Calculated properties

When Na5LuMo4O16 (I4_1/a) is calculated with r2SCAN, the oxygen 2p occupation number per atom is 4.8 and the centroid of the occupied O 2p PDOS (E_VBM = 0) is -1.90 eV.